Computed values

V2CrCu in P4/mmm, no. 123 by DFT (r2SCAN) → electronic DOS in a window of about ±0.2 eV centered on the Fermi energy 0.949 states/eV per atom, ⟨v_F⟩ 2.483 10⁵ m/s, isotropic shear modulus μ (Hill approximation) 73.00 GPa, Young's modulus (Voigt–Reuss–Hill average) 196.4 GPa, C11 328.1 GPa, C12 124.1 GPa